Calculated properties

Q: What does r2SCAN+rVV10 give for YCuSb2 in No. 129?
A: The heat of formation is -0.7 eV/atom.

Q: What does r2SCAN+rVV10 give for ScIn3S6 in I41/amd?
A: The heat of formation is -1.1 eV/atom.

Q: What does HSE06 hybrid DFT give for MgIrO4 in P2/c?
A: The heat of formation is -1.2 eV/atom.

Task: estimate the HSE06 hybrid DFT result for Sc2TeSe2 in No. 71.
Answer: heat of formation -1.7 eV/atom

Task: estimate the r2SCAN+rVV10 result for RbK2OCl in No. 127.
Answer: heat of formation -1.6 eV/atom

Task: estimate the OFR2 result for Ni3Rh2 in No. 71.
Answer: heat of formation 0.1 eV/atom

Task: estimate the r2SCAN meta-GGA result for BaAu2In2 in No. 62.
Answer: heat of formation -0.7 eV/atom

Q: What does r2SCAN meta-GGA give for Ti3CBi in No. 63?
A: The heat of formation is -0.6 eV/atom.

Q: What does r2SCAN+rVV10 give for α-NbO2 in I41/a?
A: The heat of formation is -2.8 eV/atom.
As measured, it has a formation enthalpy of -807 kJ/mol (tetragonal, 298 K).

Q: What does r2SCAN meta-GGA give for Hf3Al3C5 in No. 194?
A: The heat of formation is -0.7 eV/atom.

Q: What does r2SCAN meta-GGA give for Hf2Zr3N4 in C2/m?
A: The heat of formation is -1.7 eV/atom.

Q: What does r2SCAN meta-GGA give for Hf4AlAs in No. 97?
A: The heat of formation is -0.7 eV/atom.